[rev-vdW-DF2] trigonal Sn2Zn2SeTe3 in P3m1, #156: direction-averaged hole mass mh (harmonic mean) = 1.153 m0
[MS1] trigonal CaH2Te2 in P-3m1, #164: direction-averaged hole mass mh (harmonic mean) = 0.623 m0